{"formula": "Cs6Cl5Br", "sg": "Cmmm", "case": "neutral Cl vacancy (site 1 of 3), 24-atom cell", "xc": "DFT-PBEsol", "remark": "doubtful", "total spin magnetic moment of the cell [μB]": 1}